Simulation summary

YRhTe [F-43m, no. 216]; SCAN+rVV10; electron effective mass: 0.09 m₀
CdBiSbTe [R3m]; DFT-r2SCAN (remark: doubtful); electron effective mass: 0.22 m₀
CuSCO<sub>3</sub>F<sub>3</sub> [R-3, no. 148]; HSE06+D3(BJ); electron effective mass: 1.05 m₀
Li<sub>2</sub>GeSSe<sub>2</sub> [Imm2, no. 44]; optB88-vdW; electron effective mass: 0.39 m₀
MgCd<sub>3</sub>HgO<sub>5</sub> [P1, no. 1]; DFT-HSE06; electron effective mass: 0.19 m₀
InAlSe2 [Cc]; DFT (LDA) (remark: doubtful: it relaxed to a cell whose proportions differ from the given one's by over 8%); electron effective mass: 0.28 m₀
CsIrSe<sub>2</sub> [R-3m, no. 166]; MGGAC; electron effective mass: 0.39 m₀
BeBiO<sub>3</sub> [R3, no. 146]; DFT-PBEsol; electron effective mass: 1.77 m₀
CsCaSbBr6 [P312]; DFT (LDA); electron effective mass: 0.77 m₀
SrMg<sub>3</sub>Si<sub>2</sub> [Pn-3m, no. 224]; DFT-HSE06; electron effective mass: 0.17 m₀
K<sub>2</sub>Au<sub>2</sub>I<sub>3</sub>Cl [Cm, no. 8]; DFT-HSE06; electron effective mass: 0.53 m₀
Bi<sub>4</sub>Se<sub>4</sub>IBr<sub>2</sub>Cl [Cm, no. 8]; r2SCAN+D3(BJ); electron effective mass: 0.30 m₀